GFN1-xTB (tight binding) run on Al2PAs [Pm, #6] finished: frequency of the lowest Γ-point optical mode (negative values denote imaginary frequencies) = 51.76 cm-1
DFT (PBEsol) run on Nb2Mo5 [Fmmm, #69], under uniaxial strain of +1% in the [100] direction finished: longest Mo–X distance (X = first-shell neighbor) = 3.196 Å, average transverse strain = -0.265 %
PW91 run on HfMoSe4 [P-4m2, #115] finished: highest spin magnetic moment among all atomic sites = 1.615 μ_B
DFT (PBEsol) run on TaC [P3m1, #156], pressurized to 6 GPa finished: relative volume change = -2.417 %